First-principles data

Al(CH3) adsorbed on Mo(111) | rev-vdW-DF2 (remark: this method missed its lab check) | formation energy relative to Al(s), CH4(g) and H2(g): -1.15 eV
reaction Ru(EtCp)(dmpd)* → Ru(cyclo[C(CHCH3)CHCHCHCH])(dmpd)* + H* on Ru(0001) precovered with 0.6 (EtCp) per nm², 1.59 nm² cell, dmpd: 2,4-dimethylpentadienyl | harmonic transition-state theory on optB88-vdW//rev-vdW-DF2 (remark: the same calculation in rev-vdW-DF2 missed its lab check on clean surfaces' barriers; any barrier to entering the layer is left out; may be too fast, as any rise to the separated fragments isn't counted) | log10 of the probability of reaction per impinging gas molecule at 300 °C, provided the layer does not block it: 0.0
an O vacancy in amorphous InGaZnO4 (cooled at 270 K/ps), 168-atom sample no. 2 | HSE06 + transition-state theory with r2SCAN prefactors (remark: a learned potential made the glass; not checked against measurements; corrected for the glass's own relaxation) | log10(D [cm²/s]) (q = +2, T = 100 °C): -20.6 | log10(D [cm²/s]) (q = +2, T = 200 °C): -15.9 | log10(D [cm²/s]) (q = +2, T = 300 °C): -13.0 | log10(D [cm²/s]) (q = +2, T = 400 °C): -11.1
gas-phase dissociation MoO2(NMe2)2 → MoO2(NMe2) + NMe2 | ωB97M-V//ωB97X-D3(BJ) (remark: not checked against measurements) | bond dissociation energy D_0: 3.25 eV
a-HfO2 (6.7 OH/nm²), reaction O-H* + Hf(NMe2)4 → O-Hf(NMe2)3* + HNMe2 (Hf(NMe2)4 = tetrakis(dimethylamido)hafnium) at a full inhibitor layer of iodoethane (bound by EtI → C2H5* + I*; 1.7 per nm²), less one molecule per cell,, 1.19 nm² cell, gas at 10 Pa | transition-state theory on r2SCAN+rVV10 (remark: not checked against measurements; one patch of a glass that a learned potential made; other bonds change too; with estimated vibrations) | common logarithm of the net per-site reaction rate in s⁻¹ at 150 °C, competition from other reactions ignored: 4.1 | common logarithm of the net per-site reaction rate in s⁻¹ at 250 °C, competition from other reactions ignored: 3.9 | common logarithm of the net per-site reaction rate in s⁻¹ at 350 °C, competition from other reactions ignored: 2.7
α-quartz SiO2 (P3221), Os on Si's site, charge +1, spin 1/2, about C2 symmetry, nucleus: Si with 4 O at 1.60 to 1.62 Å, 5.56 Å from the atom with the most spin, mean of 2 alike | hybrid DFT (HSE06) (remark: the isotropic part lacks core polarization) | ²⁹Si principal hyperfine coupling constant (smallest in magnitude): -0.17 MHz | median-magnitude eigenvalue of A(²⁹Si): -0.20 MHz | ²⁹Si principal hyperfine coupling constant of largest magnitude: -0.53 MHz
amorphous In-Ga-Zn oxide (In:Ga:Zn = 1:2:1), O atom (bonded to 1 In, 1 Ga and 1 Zn; 2.55 Å from the defect) at an O vacancy holding one H (charge -1; as H on metal; the missing O was bonded to 3 Ga; nearest metals In at 1.6 Å, Zn at 1.7 Å, In at 2.6 Å, Ga at 2.7 Å and Zn at 3.9 Å) | DFT (r2SCAN) (remark: such values missed their lab check; a learned potential made the glass; metals trap two of the electrons, and in HSE06 such forms are almost never as stable as charge +1; the sign means little, as η is near 1) | nuclear quadrupole coupling constant C_Q of ¹⁷O: 5.18 MHz | asymmetry η_Q of the quadrupole coupling tensor: 0.92
gas-phase reaction SiH(CH3)3 → SiH(CH3)2 + CH3 | ωB97M-V//PBE0-D3(BJ) (remark: not checked against measurements) | ΔH_298K of reaction: 390.3 kJ/mol
ordered Ga0.125Al0.875N (Cm, no. 8), interstitial Co atom, an ordered alloy | G0W0@r2SCAN + r2SCAN relaxation energies (remark: a lower state may be missing; less sure for a partly filled d or f shell; an unsure finite-size correction; the host's gap may be too narrow; not converged with the cell's size; not checked against measurements) | transition level ε(+3/+2) measured from the VBM: 0.99 eV
anatase TiO2:Sn (1 Sn_Ti per 8 f.u.), (001) film at 0% biaxial strain, space group P-42m | DFT-LDA (remark: not checked against measurements) | calculated band gap E_g: 2.16 eV
bare, unpassivated (110) RuAl, N atom (in C11H22HfN3; bonded to 2 C and Hf; one of 2 alike) of reacted HfCp(NMe2)3 (split into C11H22HfN3 (on Al and Ru) and H (on Ru)), coverage 1.00 per nm² | PBEsol ΔSCF on r2SCAN+rVV10 geometries (remark: its lab check passed, but had no case like this; other products may be lower; the hole is probably overscreened in this small cell) | N 1s binding energy (referenced to the Fermi level, calibrated to one measured line): 398.00 eV
an isolated pair of neutral As and Sr atoms, lowest electronic state found, relative to the separate atoms | scalar-relativistic Hartree-Fock (remark: not checked against measurements) | two-body interaction energy at 2.2 Å separation: 2.584 eV | two-body interaction energy at 2.4 Å separation: 1.132 eV
gaseous BH(NH2)2, name: diaminoborane | r2SCAN-D4//ωB97X-D3(BJ) (remark: this method's mean absolute error is over its lab check's limit) | vertical IE: 9.08 eV
a-Ta2O5 (4.7 OH/nm²), reaction O-H* + MoO2Cl2 → O-MoO2Cl* + HCl at a full inhibitor layer of bis(dimethylamino)dimethylsilane (bound by SiMe2(NMe2)2 + H* → SiC4H12N* + C2H7N; 3.1 per nm²), 1.27 nm² cell | rev-vdW-DF2//r2SCAN+rVV10 (remark: not checked against measurements; an unconfirmed saddle; one patch of a glass that a learned potential made; the slab has a lower form) | transition-state energy relative to the separated reactants: 0.80 eV | activation energy E_a referenced to the adsorbed state: 1.52 eV | transition-state destabilization by the inhibitor (positive if raised), inhibited minus uninhibited surface at their respective best sites: 1.94 eV
dissociative electron attachment to gas-phase RhBr(CO)3 producing RhBr(CO)2⁻ and CO | ωB97M-V//ωB97X-D3(BJ) (remark: not checked against measurements) | 0 K thermochemical limit for the reaction: -0.92 eV
copper (Fm-3m, no. 225), ledge along [010] on the (100)-oriented surface, unreconstructed, one layer high, from the vicinal (301) surface with terraces 5.3 Å wide | r2SCAN+rVV10 on rescaled PBEsol geometries (remark: this method missed its lab check) | formation energy per step-edge period: 335 meV | step line energy: 93.8 meV/Å